Computed values

Within r2SCAN+rVV10, CeO$_2$ (110) with a Si$_3$Ge (112) [diamond structure (110)] overlayer is found to have a work of separation of 2.53 J/m², a shortest distance across of 1.65 Å and an interface dipole of 1.60 eV.